Computed values

## GeO₂ (rutile, P4₂/mnm, clean (110) surface), top Ge atom (originally bonded to 5 O) carrying 3 acac (the surface has 3 H on its O atoms), 1.43 nm² supercell
r2SCAN+rVV10 results
remark: crowded by its periodic images; sensitive to the slab's thickness
Bader charge of the Ge atom: 2.62 e
combined Bader charge of the ligands: -1.78 e
outward displacement of the Ge atom: 3.39 Å
shortest Ge–surface bond length: 1.86 Å
no. of Ge-surface bonds left: 1